First-principles data

compound  space group  theory  remark  net moment [μB per atom]
cubic scandium oxide  -  r2SCAN+rVV10  -  0.00
rhombohedral PdAu  R$\bar{3}$m, #166  r²SCAN  -  0.00
monoclinic NaY(IO$_{3}$)$_{4}$  Cc, #9  r2SCAN+rVV10  -  0.00
tetragonal AuThN  P4/nmm, #129  r²SCAN  -  0.00
LiGeBr3  R3c  r2SCAN+rVV10  -  0.00
Hg7Sb2OF14  P1  r²SCAN  -  0.00
AlSnF5  Imma  r2SCAN+rVV10  -  0.00
hexagonal Zr$_{2}$B$_{2}$S  P6$_{3}$/mmc, #194  r2SCAN+rVV10  -  0.00
hexagonal AcRh$_{3}$B$_{2}$  P6/mmm, #191  r²SCAN  -  0.00
triclinic Na$_{2}$InRhF$_{8}$  P$\bar{1}$, #2  r2SCAN+rVV10  -  0.00
orthorhombic Ba$_{2}$NiGa  Cmcm, #63  r²SCAN  -  0.02
hexagonal EuYbSnCl$_{6}$  P$\bar{6}$, #174  r2SCAN+rVV10  the magnetic order is undecided  0.78
monoclinic PbTeO$_{3}$ (lead tellurite)  P2$_{1}$/m, #11  r2SCAN+rVV10  -  0.00
trigonal Rh$_{2}$Pd$_{4}$H  P$\bar{3}$m1, #164  r²SCAN  the magnetic order is undecided  0.48
tetragonal YMg$_{2}$Tl  P4/mmm, #123  r²SCAN  -  0.00
cubic Mo$_{3}$Be  Pm$\bar{3}$n, #223  r²SCAN  -  0.00